DFT results

With r2SCAN, we obtain for GeP2 in Pa-3 (at 4 GPa) a volume per atom of 17 Å³/atom. Calculations on tetragonal Ba2CuO2F2 in I4/mmm, tetragonal with WC yield an elastic stiffness c33 of 142.7 GPa, an elastic stiffness c44 of 26.51 GPa, a Hill-averaged Poisson ratio of 0.307, a speed of sound (longitudinal, polycrystalline) of 4.856 km/s, a polycrystalline shear wave velocity of 2.560 km/s and an elastic Debye temperature θ_D of 339.9 K. With PET-OMAD-S (machine-learned potential), we obtain for orthorhombic CdPb3S3Se in Pmmm, orthorhombic a compression modulus of 60 GPa. Calculations on Ag8SF6 in R-3 with r2SCAN yield a lattice parameter a of 9.145 Å, a c of 9.890 Å, a calculated density of 7.017 g/cm^3, a mean distance to the closest neighbouring atom of 2.209 Å, a shortest Ag–neighbor distance in the first coordination shell of 2.177 Å and a longest Ag–X distance (X = first-shell neighbor) of 2.291 Å. With r2SCAN, we obtain for tetragonal Ti2TaSn in P4/mmm, tetragonal a formation energy of -0.3 eV atom⁻¹. Calculations on tetragonal CaIrRuSn2 in I-4m2, tetragonal with r2SCAN yield a volume per atom of 22 Å³/atom. Calculations on trigonal TiHg2Cu3 in P-3m1, trigonal with r2SCAN+SOC yield a theoretical bandgap of 0.0 eV. Calculations on hexagonal BeO in P63/m, hexagonal with PBEsol yield a formation energy of -2.7 eV atom⁻¹. Experiment gives BeO (P63mc) a formation enthalpy of -599 kJ/mol (298 K). Calculations on monoclinic In2Al2N3P in C2, monoclinic with PBEsol yield a volume per atom of 15 Å³/atom. With HSE06, we obtain for monoclinic LiSePS in Pm, monoclinic a formation energy of -0.6 eV atom⁻¹. With optB88-vdW, we obtain for orthorhombic Ca2AgPtIn4 in Amm2, orthorhombic a D(E) averaged from about 0.4 eV below to about 0.4 eV above E_F of 0.393 states/eV per atom. With PBEsol, we obtain for tetragonal Hf4Zr in I4/m, tetragonal (remark: without LO-TO splitting) a highest Γ-point phonon frequency of 145 1/cm.